At the DFT-r2SCAN level, the CaAgAs (11-21) surface (P-62m) (terminated by AgAs over Ca) shows a WF of 3.69 eV.
According to DFT-r2SCAN, the AuCu3-type YSn3 (110) surface (Pm-3m) (terminated by half a layer of Sn over YSn) has a WF of 4.15 eV.
According to DFT-r2SCAN, the (10-11) surface of Rh3PdIn4 (R-3m) (ending in In over Rh, In, Rh, In and Rh) has a WF of 4.17 eV.
According to DFT-r2SCAN, the ZrFeP (101) surface (Pnma) (terminated by ZrP over Zr) has a WF of 3.41 eV.
At the DFT-r2SCAN level, the SrMg4Ag2 (110) surface (P42/mnm) (terminated by Sr2Ag2 over 2 Mg) shows a WF of 2.80 eV.
At the DFT-r2SCAN level, the Ti9O2N4 (11-23) surface (P-3c1) (terminated by half a layer of O2N4 over 9 Ti) shows a WF of 3.86 eV.
According to DFT-r2SCAN, the C15 HfCo2 (111) surface (Fd-3m) (terminated by 3 Co over Hf) has a WF of 4.83 eV.
According to DFT-r2SCAN, the BaMo2(PO4)3 (10-11) surface (R-3c) (terminated by PO2 over O) has a WF of 5.26 eV.
According to r2SCAN+rVV10, the AgInTeSe (10-11) surface (R3m) (terminated by half a layer of Te over In) has a WF of 4.43 eV.
At the DFT-r2SCAN level, the (100) surface plane of purple plague (AuAl2) (Fm-3m) (terminated by half a layer of Au over 2 Al) shows a WF of 4.53 eV.
According to DFT-r2SCAN, the Sc11Si10 (001) surface (I4/mmm) (terminated by half a layer of Sc over Si) has a WF of 3.49 eV.
At the DFT-r2SCAN level, the Sc5SiSe5 (20-1) surface (C2/m) (terminated by Sc3SiSe2 over Sc2Se3) shows a WF of 3.75 eV.